{"formula": "an adlayer of dmbd on Ru/Si-terminated CsCl-type RuSi(110)", "case": "1.7 nm² cell, dmbd: 2,3-dimethylbutadiene", "xc": "r2SCAN+rVV10//rev-vdW-DF2", "remark": "not checked against measurements; a forced packing, past saturation", "E_ads per adsorbate at 2.9 nm⁻² (average, negative = bound) [eV]": -0.79, "E_ads per adsorbate at 4.1 nm⁻² (average, negative = bound) [eV]": -0.15}